Sc4GeSiC2 [P-6m2] / DFT-r2SCAN / computed electronic band gap: 0.0 eV